Computed values

O$_8$V$_2$W (space group C2, No. 5)
functional: r²SCANh
net spin moment: 0.00 μ_B/atom

CsBaNb2S6 (space group Cm)
functional: PBEsol
net spin moment: 0.00 μ_B/atom

Bi$_2$O$_{12}$Si$_3$Sr$_3$ (space group Ia$\bar{3}$d, No. 230)
functional: r2SCAN
net spin moment: 0.00 μ_B/atom

ClF$_3$Pd$_2$ (space group Pmn2$_1$, No. 31)
functional: r2SCAN
net spin moment: 0.00 μ_B/atom

HgO$_6$V$_2$ (space group I4$_1$, No. 80)
functional: PBE
net spin moment: 0.00 μ_B/atom

Cl$_3$Cu$_2$Rb (space group Cmc2$_1$, No. 36)
functional: HSE06
net spin moment: 0.00 μ_B/atom

AlCuO$_5$P (space group C2/m, No. 12)
functional: r2SCAN
net spin moment: 0.00 μ_B/atom

As$_2$Ba$_2$Zn (space group Ibam, No. 72)
functional: HSEsol
net spin moment: 0.00 μ_B/atom

Hf$_3$S$_4$Se$_2$ (space group P$\bar{3}$m1, No. 164)
functional: r²SCAN+rVV10
net spin moment: 0.00 μ_B/atom

Si$_2$O$_3$(OH)$_2$·2H$_2$O (space group P1, No. 1)
functional: r²SCAN+rVV10
net spin moment: 0.00 μ_B/atom

CdNa$_2$O$_2$ (space group Iba2, No. 45)
functional: r2SCAN
net spin moment: 0.00 μ_B/atom

BaLuCuTe2S (space group Cmcm)
functional: r2SCAN
net spin moment: 0.00 μ_B/atom

CaLiP (space group P$\bar{6}$2m, No. 189)
functional: PBE
net spin moment: 0.00 μ_B/atom

tetragonal O$_4$PY
functional: HSE06
net spin moment: 0.00 μ_B/atom

BaFeLaO$_6$Ti (space group F$\bar{4}$3m, No. 216)
functional: r²SCAN+U
net spin moment: 0.00 μ_B/atom

Cl$_6$Hg$_2$KNa (space group Pmn2$_1$, No. 31)
functional: r²SCAN+rVV10
net spin moment: 0.00 μ_B/atom

La$_3$MnN$_5$ (space group I4/mcm, No. 140)
functional: PBE
net spin moment: 0.09 μ_B/atom

L10 GaMn
functional: PBE
net spin moment: 1.25 μ_B/atom

MoN$_2$Ta (space group P6$_3$/mmc, No. 194)
functional: r2SCAN
net spin moment: 0.00 μ_B/atom

Rh2BiTe (space group P-6m2)
functional: r2SCAN
net spin moment: 0.00 μ_B/atom

BaBiNa (space group P$\bar{6}$2m, No. 189)
functional: r²SCAN+rVV10
net spin moment: 0.00 μ_B/atom

Mn$_6$NZn$_2$ (space group I4/mmm, No. 139)
functional: r2SCAN
remark: the magnetic order is undecided
net spin moment: 0.82 μ_B/atom

Ga3IrSe3 (space group R3m)
functional: r²SCAN+rVV10
net spin moment: 0.00 μ_B/atom

Br$_6$Cs$_3$I$_3$Sb$_2$ (space group P3m1, No. 156)
functional: r²SCAN+rVV10
net spin moment: 0.00 μ_B/atom

AlB$_6$V$_2$ (space group C2/m, No. 12)
functional: PBE
net spin moment: 0.00 μ_B/atom

Rb$_2$S$_3$Si (space group C2/m, No. 12)
functional: PBE
net spin moment: 0.00 μ_B/atom

NaCrO(SO4) (space group C2/c)
functional: r²SCAN+U
net spin moment: 0.00 μ_B/atom

BiO$_6$UY (space group P3m1, No. 156)
functional: r²SCAN+rVV10
net spin moment: 0.00 μ_B/atom

AgSbS2 (space group R3)
functional: r²SCAN+rVV10
net spin moment: 0.00 μ_B/atom

RbPaF6 (space group Fm-3m)
functional: r2SCAN
net spin moment: 0.00 μ_B/atom

Ga4AlN5 (space group I-4)
functional: r²SCANh
net spin moment: 0.00 μ_B/atom

Na$_3$NbO$_4$ (space group Pmn2$_1$, No. 31)
functional: r2SCAN
net spin moment: 0.00 μ_B/atom